Calculated properties

| crystal | case | method | result |
|---|---|---|---|
| gaseous GeEt | name: ethylgermanium | ωB97M-V//ωB97X-D3(BJ) | Ge 4p character of the orbital vacated on vertical ionization 94 %; r$_{rms}$ (ionized orbital, vertical ionization) 1.7 Å |
| gaseous Ge(SH) | name: (sulfanyl)germanium | ωB97M-V//ωB97X-D3(BJ) | Ge 4p character of the orbital vacated on vertical ionization 91 %; r$_{rms}$ (ionized orbital, vertical ionization) 1.7 Å |
| gaseous GeH2(SiH3) | name: dihydrido(silyl)germanium | ωB97M-V//ωB97X-D3(BJ) | Ge 4p character of the orbital vacated on vertical ionization 78 %; H 1s character of the orbital vacated on vertical ionization 8 %; Ge 4s character of the orbital vacated on vertical ionization 6 %; fraction of the vertically ionized orbital outside the occupied free-atom shells 4 %; r$_{rms}$ (ionized orbital, vertical ionization) 1.8 Å |
| gaseous GeMe(NH2) | name: amido(methyl)germanium | ωB97M-V//ωB97X-D3(BJ) | Ge 4p character of the orbital vacated on vertical ionization 42 %; Ge 4s character of the orbital vacated on vertical ionization 23 %; C 2p character of the orbital vacated on vertical ionization 21 %; H 1s character of the orbital vacated on vertical ionization 6 %; r$_{rms}$ (ionized orbital, vertical ionization) 1.8 Å |
| gaseous GeH2(C2H4) | name: (ethylene)dihydridogermanium | ωB97M-V//ωB97X-D3(BJ) | Ge 4p character of the orbital vacated on vertical ionization 52 %; Ge 4s character of the orbital vacated on vertical ionization 20 %; C 2p character of the orbital vacated on vertical ionization 16 %; H 1s character of the orbital vacated on vertical ionization 10 %; r$_{rms}$ (ionized orbital, vertical ionization) 1.8 Å |
| gaseous ZnMe(GeH3) | name: (germyl)(methyl)zinc | ωB97M-V//ωB97X-D3(BJ) | Ge 4p character of the orbital vacated on vertical ionization 42 %; C 2p character of the orbital vacated on vertical ionization 36 %; H 1s character of the orbital vacated on vertical ionization 7 %; Ge 4s character of the orbital vacated on vertical ionization 4 %; fraction of the vertically ionized orbital outside the occupied free-atom shells 8 %; r$_{rms}$ (ionized orbital, vertical ionization) 2.2 Å |
| gaseous GeEt3 | name: triethylgermanium | ωB97M-V//ωB97X-D3(BJ) | Ge 4p character of the orbital vacated on vertical ionization 66 %; C 2p character of the orbital vacated on vertical ionization 13 %; Ge 4s character of the orbital vacated on vertical ionization 10 %; H 1s character of the orbital vacated on vertical ionization 8 %; r$_{rms}$ (ionized orbital, vertical ionization) 1.8 Å |
| gaseous GeH2(NMe2) | name: (dimethylamido)dihydridogermanium | ωB97M-V//ωB97X-D3(BJ) | Ge 4p character of the orbital vacated on vertical ionization 45 %; N 2p character of the orbital vacated on vertical ionization 28 %; H 1s character of the orbital vacated on vertical ionization 14 %; Ge 4s character of the orbital vacated on vertical ionization 10 %; r$_{rms}$ (ionized orbital, vertical ionization) 1.9 Å |
| gaseous GeHEt2 | name: diethylhydridogermanium | ωB97M-V//ωB97X-D3(BJ) | Ge 4p character of the orbital vacated on vertical ionization 70 %; C 2p character of the orbital vacated on vertical ionization 10 %; Ge 4s character of the orbital vacated on vertical ionization 9 %; H 1s character of the orbital vacated on vertical ionization 7 %; r$_{rms}$ (ionized orbital, vertical ionization) 1.8 Å |
| gaseous GeMeF | name: fluoro(methyl)germanium | ωB97M-V//ωB97X-D3(BJ) | Ge 4p character of the orbital vacated on vertical ionization 34 %; C 2p character of the orbital vacated on vertical ionization 27 %; Ge 4s character of the orbital vacated on vertical ionization 21 %; F 2p character of the orbital vacated on vertical ionization 8 %; H 1s character of the orbital vacated on vertical ionization 4 %; r$_{rms}$ (ionized orbital, vertical ionization) 1.7 Å |
| gaseous Al(GeH3)Cl2 | name: dichloro(germyl)aluminium | ωB97M-V//ωB97X-D3(BJ) | Ge 4p character of the orbital vacated on vertical ionization 42 %; Cl 3p character of the orbital vacated on vertical ionization 29 %; H 1s character of the orbital vacated on vertical ionization 10 %; Al 3s character of the orbital vacated on vertical ionization 7 %; Al 3p character of the orbital vacated on vertical ionization 5 %; fraction of the vertically ionized orbital outside the occupied free-atom shells 6 % |
| gaseous GeH2(thf) | name: dihydrido(tetrahydrofuran)germanium | ωB97M-V//ωB97X-D3(BJ) | Ge 4p character of the orbital vacated on vertical ionization 58 %; Ge 4s character of the orbital vacated on vertical ionization 21 %; H 1s character of the orbital vacated on vertical ionization 17 %; r$_{rms}$ (ionized orbital, vertical ionization) 1.7 Å |